{"formula": "orthorhombic Pt2Pd2CoFe5", "sg": "Pmm2, orthorhombic", "xc": "HSE06", "remark": "doubtful: it includes the strain energy of another functional's geometry", "mixing enthalpy with respect to Pmmm Fe5CoPt4 and Pmmm Fe5CoPd4 [meV per atom]": -6.202}